Within PBEsol, hexagonal Th2TeS in P63/mmc (compare: mixture) is found to have a volume in PBEsol of 26.53 Å³ per atom and a formation energy in PBEsol of -1.511 eV per atom.